{"formula": "ordered Cs0.5K0.5Na0.75Li0.25Te", "sg": "Fmm2", "xc": "HSE06", "remark": "doubtful: it includes the strain energy of another functional's geometry", "ΔH_mix relative to CsKNa2Te2 (P4mm) and CsKLi2Te2 (P4mm) [meV/atom]": 9.345}
{"formula": "TaNaOCl4", "sg": "C2", "case": "under biaxial strain of -2.4% in the (100) plane, other dimensions fixed", "xc": "HSE06+D3(BJ)", "remark": "without LO-TO splitting", "ω_max(Γ) [1/cm]": 579}
{"formula": "RhCaN", "sg": "P4/mmm", "xc": "MS-PBEl", "volume per atom [Å³/atom]": 17}
{"formula": "AlFePtTi", "sg": "I-4m2", "xc": "PET-OMat-S (machine-learned potential)", "volume per atom [Å³/atom]": 14}
{"formula": "Mo2Al", "sg": "P63/mmc", "xc": "HSE06", "theoretical band gap E_g [eV]": 0.0}
{"formula": "ZnPt2Ba2", "sg": "Immm", "xc": "r²SCAN", "λ": 0.656, "electronic mean free path at T = 300 K [nm]": 4.559}
{"formula": "CdBeSe2", "sg": "Pmc2_1", "xc": "LDA", "hole conductivity effective mass (directional harmonic mean) [m0]": 0.334}
{"formula": "Al2GaPAs2", "sg": "I-4m2", "xc": "GGA-PBEsol", "formation energy from the elements [eV/atom]": -0.4}